DFT results

1. Cu (Fm-3m), under a constant hydrostatic pressure of 8 GPa, in tension along [111], other stresses relaxed, stress and strain counted from the hydrostatic state: r²SCAN (remark: past the first instability in r2SCAN) shortest Cu–Cu bond length at peak stress among bonds present in the unstrained crystal 2.4 Å, d_max(Cu–Cu) at peak stress over the neighbour pairs of the undeformed lattice 2.90 Å